First-principles data

We ran r2SCAN on Be3Nb in R-3m, #166 and found that its wavelength of the reflectance dip is 490 nm and its minimum reflectance of the dip is 51 %.